Calculated properties

Hf6TeSe3 in Amm2, #38 by optB88-vdW (remark: doubtful: it includes the strain energy of another functional's geometry) -> enthalpy of mixing ΔH_mix from the I4/mmm end members Hf3Te2 and Hf3Se2 4.188 meV/atom
Hf3TeSe in Cmcm, #63 by MACE-MPA-0 (machine-learned potential) (remark: doubtful: it includes the strain energy of another functional's geometry) -> enthalpy of mixing ΔH_mix from the I4/mmm end members Hf3Te2 and Hf3Se2 11.59 meV/atom